First-principles data

(110)-oriented SrCu2N2 surface in No. 10, 12.5 Å film / GGA-PBEsol / γ_surf 0.0 J/m^2